Simulation summary

Crystal	Case	Functional	Remark	log10(r_net / s⁻¹) per site at 150 °C, competing reactions neglected	log10(r_net / s⁻¹) per site at 250 °C, competing reactions neglected	log10(r_net / s⁻¹) per site at 350 °C, competing reactions neglected
OH-terminated amorphous SiO₂ (4.1 OH nm⁻²)	reaction O-[C3H9Si]* + NiCp2 → O-Ni(C5H5)* + [C3H9Si]C5H5 (NiCp2 = bis(cyclopentadienyl)nickel) at a full inhibitor layer of (dimethylamino)trimethylsilane (bound by SiMe3(NMe2) + H* → SiC3H9* + C2H7N; 2.8 per nm²), less one molecule per cell,, 1.45 nm² supercell, gas pressure 10 Pa	transition-state theory on ωB97M-V//r2SCAN+rVV10	not checked against measurements; a higher saddle may lie on the way; an unconfirmed saddle; includes a rearrangement of the surface; one patch of a glass that a learned potential made; the slab has a lower form; with estimated vibrations	-32.3	-26.2	-22.1